monoclinic C₁₄H₁₀Cl₂Fe₂O₄Si in C2/c
functional: r2SCAN+rVV10
main component Vzz of the EFG tensor at Fe: 8.41 ×10²¹ V/m²
(Vxx − Vyy)/Vzz at the Fe site: 0.46
main component Vzz of the EFG tensor at Si: -6.23 ×10²¹ V/m²
(Vxx − Vyy)/Vzz at the Si site: 0.72
main component Vzz of the EFG tensor at Cl: 17.5 ×10²¹ V/m²
(Vxx − Vyy)/Vzz at the Cl site: 0.09

MgAu5Zn in P4/mmm
functional: r2SCAN
main component Vzz of the EFG tensor at Mg: -0.01 ×10²¹ V/m²
main component Vzz of the EFG tensor at Zn: 0.59 ×10²¹ V/m²
(Vxx − Vyy)/Vzz at the Zn site: 0.00
magnitude of the Zn quadrupole coupling constant: 1.74 MHz
position of the highest-frequency peak in the zinc NQR spectrum: 0.523 MHz